{"compound": "LiHfRhPb", "space_group": "F-43m", "method": "GGA-PBEsol", "remark": "doubtful", "mean electron mass [m_e]": 2.28}
{"compound": "rhombohedral RbOsF6", "space_group": "R-3m", "method": "GGA-PBEsol", "mean electron mass [m_e]": 5.26}
{"compound": "monoclinic SrCa5P3At3", "space_group": "Cm", "method": "r2SCAN meta-GGA", "remark": "doubtful", "mean electron mass [m_e]": 0.49}
{"compound": "trigonal Be2HgZnTe4", "space_group": "P3m1", "method": "DFT-LDA", "mean electron mass [m_e]": 0.09}